First-principles data

Within r²SCAN, a Bi_Se center in a sheet of ordered MoS0.5Se0.5Te (site fraction 1/6) is found to have a unit cell dimension a of 3.394 Å, a cell length b of 5.868 Å, a thickness d from the bottommost to the topmost atom of 3.979 Å, an avg. dopant–NN distance (3 neighbors) of 2.878 Å and a per-atom area change ΔA/A0 of 0.225 %.
A Li_Ru center in ruthenium (Ru) (site fraction 1/36) was studied in r²SCAN, where its unit cell dimension a equals 2.699 Å, its lattice parameter c equals 4.268 Å, its avg. dopant–NN distance (12 neighbors) equals 2.690 Å and its atomic volume change ΔΩ/Ω0 equals -0.219 %.
A Cl_O center in Ru2BaO6 in P-31m (with 5.56% chlorine) was studied in r²SCAN, where its unit cell dimension a equals 5.337 Å, its lattice parameter c equals 5.551 Å, its avg. dopant–NN distance (2 neighbors) equals 2.468 Å and its atomic volume change ΔΩ/Ω0 equals 2.914 %.
Within r²SCAN, a Sb_S center (site 3 of 4) in ordered Cd0.8Hg0.2S0.8Te0.2 in Cm (site fraction 1/12) is found to have a unit cell dimension a of 14.25 Å, a cell length b of 4.224 Å, a lattice parameter c of 10.55 Å, an avg. dopant–NN distance (4 neighbors) of 2.718 Å and an atomic volume change ΔΩ/Ω0 of 1.900 %.
An As_Se center in SnK2SeTe in P-1 (site fraction 1/6) was studied in r²SCAN, where its unit cell dimension a equals 4.432 Å, its cell length b equals 9.229 Å, its lattice parameter c equals 9.826 Å, its average distance from the impurity site to its closest neighbour equals 2.477 Å and its atomic volume change ΔΩ/Ω0 equals -0.315 %.
A Ta_Nb center in Ni4RhNb in F-43m (site fraction 1/4) was studied in r²SCAN, where its unit cell dimension a equals 6.596 Å, its avg. dopant–NN distance (16 neighbors) equals 2.763 Å and its atomic volume change ΔΩ/Ω0 equals -0.079 %.
A Sb_Ge center in NiZr4Ge in I422 (site fraction 1/4) was studied in r²SCAN, where its unit cell dimension a equals 6.585 Å, its lattice parameter c equals 5.431 Å, its avg. dopant–NN distance (10 neighbors) equals 2.869 Å and its atomic volume change ΔΩ/Ω0 equals 1.866 %.
α-Bi8K2Se13 was studied in r²SCAN, where its unit cell dimension a equals 4.190 Å, its cell length b equals 12.29 Å and its lattice parameter c equals 13.90 Å.
A Te_Se center in Zr3S4Se2 in P-3m1 (site fraction 1/14) was studied in r2SCAN+D3(BJ), where its unit cell dimension a equals 3.713 Å, its lattice parameter c equals 17.95 Å, its avg. dopant–NN distance (3 neighbors) equals 2.890 Å and its atomic volume change ΔΩ/Ω0 equals 0.683 %.
Within r²SCAN, Y8SiBi3Te4 in R-3m is found to have a unit cell dimension a of 8.776 Å and a lattice parameter c of 21.46 Å.
Within r²SCAN, Cl substituting for S in Y4PSe2S in P2/m (1 in 4) is found to have a unit cell dimension a of 6.941 Å, a cell length b of 4.004 Å, a lattice parameter c of 7.033 Å, an avg. dopant–NN distance (6 neighbors) of 2.907 Å and an atomic volume change ΔΩ/Ω0 of 0.273 %.
Within r²SCAN, Tl substituting for In in TiAl3-type Pd3In in I4/mmm (1 in 8) is found to have a unit cell dimension a of 4.128 Å, a lattice parameter c of 7.538 Å, an avg. dopant–NN distance (12 neighbors) of 2.856 Å and an atomic volume change ΔΩ/Ω0 of 0.419 %.
Ni4Co2FeMn in P4/mmm was studied in GGA-PBEsol, where its unit cell dimension a equals 3.464 Å and its lattice parameter c equals 7.101 Å.
A Sn_Al center in aluminum niobate (AlNbO4) in P2/c (site fraction 1/8) was studied in r²SCAN, where its unit cell dimension a equals 4.565 Å, its cell length b equals 5.492 Å, its lattice parameter c equals 4.923 Å, its avg. dopant–NN distance (6 neighbors) equals 2.048 Å and its atomic volume change ΔΩ/Ω0 equals 2.514 %.
Within r²SCAN, ordered Hf2.5Ti2.5Ge3 in Amm2 is found to have a unit cell dimension a of 5.313 Å, a cell length b of 13.36 Å and a lattice parameter c of 7.817 Å.
Within r²SCAN, a Ti_In center in InCaO2Cl in C2/m (site fraction 1/6) is found to have a unit cell dimension a of 11.08 Å, a cell length b of 3.928 Å, a lattice parameter c of 8.600 Å, an avg. dopant–NN distance (5 neighbors) of 1.940 Å and an atomic volume change ΔΩ/Ω0 of 0.046 %.